Computed values

formula, space group, case, method, remark, result
Be4ReGa, F-43m, -, MS2, -, DOS within ~0.2 eV of E_F 0.543 states/eV per atom
rutile-type iridium dioxide, -, -3% uniaxial strain along [110], rev-vdW-DF2, -, DOS within ~0.2 eV of E_F 0.473 states/eV per atom
Ti3VSi4, Pm, at 10 GPa, DFT-PBE, -, DOS within ~0.2 eV of E_F 0.516 states/eV per atom
WVSiN, Pmm2, -, DFT (LDA), doubtful, DOS within ~0.2 eV of E_F 0.544 states/eV per atom; Fermi-surface average of v_F 2.771 10⁵ m/s